Calculations on CuAl (Pmma) with DFT (r2SCAN) yield an average interband ε₂ between 800 and 2500 nm of 47.